DFT results

formula & space group & functional & lowest q = 0 optical phonon frequency ν$_{opt}$ (minus sign if imaginary) [cm-1] \\
\hline
ordered LaZnSi$_{0.5}$Ge$_{0.5}$ & P$\bar{6}$m2 & PET-OMat-S (machine-learned potential) & 60.24 \\
TaW3C2N2 & Cm & PET-MAD-S 1.6 (machine-learned potential) & 130.6 \\
Cu$_3$CoPt$_2$Ni$_2$ & Pmmm & PET-OMat-S (machine-learned potential) & 86.31 \\
Zr$_6$InBi & Pm$\bar{3}$ & PET-MAD-S 1.6 (machine-learned potential) & 85.33 \\